1. hydroxylated α-cristobalite SiO<sub>2</sub>(101) (single silanols, 4.9 OH/nm²), band of the O-H stretch of weakly hydrogen-bonded OH bonded to Si (3 modes per cell) at the reacting site before the step O-HfBr3* + H2O → O-HfBr2(OH)* + HBr (earlier: HfBr4 binds at O-H and loses Br as HBr), 1.6 nm² cell: r2SCAN+rVV10 (remark: such values missed their lab check in r2SCAN+rVV10) harmonic wavenumber (intensity-weighted mean) 3763 cm-1, harmonic wavenumber with D in place of H 2741 cm-1